According to PBEsol, BaSr$_{2}$Sn$_{3}$O$_{9}$ (space group P4/mmm) ((001)-plane biaxial strain: -3%) has a volume of 13.1 Å³/atom.